Computed values

ωB97M-V/SMD//B3LYP-D4 gives the third transition state (TS3) in the mechanism by which HF breaks the Ge–Si bond of Ge(SiH3)(OH)2-SiH3 (a cluster representing SiGe) in water (6 further explicit waters, etchant at 1 mol/L, associative path; at this point: 2 H transfers) an intrinsic atomic orbital charge on the central Ge of 1.38 e and an intrinsic atomic orbital charge on the leaving Si of -0.04 e.